DFT results

Pd3TeS5 (Cm); vdW-DF-cx; mean density of states in a window of roughly ±0.4 eV centred on EF 0.390 states/eV per atom
Sc2TiCo3 (P2/m); vdW-DF; mean density of states in a window of roughly ±0.4 eV centred on EF 0.657 states/eV per atom; spin polarization near the Fermi level 13.99 %; maximum site-projected spin moment 0.544 μ_B
MgScCu3Ag (R3m); r²SCAN+D3(BJ)-ATM+SOC; mean density of states in a window of roughly ±0.4 eV centred on EF 0.488 states/eV per atom; mixing energy relative to MgScCu4 and MgScAg4 in the F-43m structure 35.93 meV per atom
Mg2Y3In (P-3m1); WC; mean density of states in a window of roughly ±0.4 eV centred on EF 0.869 states/eV per atom
La2Ni2AsSb (Amm2); optB86b-vdW; mean density of states in a window of roughly ±0.4 eV centred on EF 0.590 states/eV per atom
Nb5Mo (Cmmm); r²SCAN; mean density of states in a window of roughly ±0.4 eV centred on EF 1.148 states/eV per atom
Zr6Al2GaC3 (C2/m); AM05; mean density of states in a window of roughly ±0.4 eV centred on EF 0.417 states/eV per atom
Sc3Co2Zn (P4/mmm); HSE06; mean density of states in a window of roughly ±0.4 eV centred on EF 0.431 states/eV per atom; spin polarization near the Fermi level 29.64 %; maximum site-projected spin moment 1.598 μ_B